{"compound": "gaseous LuOCl", "system": "name: chlorooxolutetium", "method": "ωB97X-D3(BJ)", "interatomic distance d(Lu-O) [angstrom]": 1.787, "interatomic distance d(Lu-Cl) [angstrom]": 2.435, "Cl–Lu–O interatomic angle [degrees]": 119}